Calculated properties

Compound  Space group  System  Theory  Remark  Calculated smallest direct gap [eV]
rhombohedral Co2MoSi3  R3m  (11-20) slab, t_film = 5.7 Å  DFT-HSE06  -  0.276
orthorhombic Mo2S3Te  Pmc21  -  GLLB-SC  -  1.615
tetragonal La2YSb2  P4/mbm  (101) slab, t_film = 7.7 Å  DFT-r2SCAN  doubtful: the gap is so narrow that the bands may be crossed or inverted  0.082
orthorhombic KSnH  Ama2  (100) slab, t_film = 9.3 Å  DFT-HSE06  -  0.605
triclinic BaSn2Te3  P-1  (010) slab, t_film = 14.0 Å  DFT-PBEsol  -  0.846
monoclinic LuSbI6  C2  ultrathin sheet, 3-layer slab  DFT (LDA)  -  2.570
orthorhombic CaBi2O4  Fdd2  (110) slab, t_film = 8.2 Å  HSE12s  -  2.637
monoclinic Pb4CdTe5  C2/m  (100) slab, t_film = 3.9 Å  HISS  -  0.547
trigonal TaAlN2  P3m1  (11-20) slab, t_film = 9.3 Å  HSEsol  doubtful  0.842
Sr3CoC3N3  P63/m  (0001) surface, 10.7 Å film  DFT-r2SCAN  -  0.838
orthorhombic SrCaInN  Cmcm  (001) slab, t_film = 4.9 Å  DFT-HSE06  doubtful  0.347
Sr5N2Se2  C2/m  (110) surface, 9.2 Å film  HSEsol  -  1.604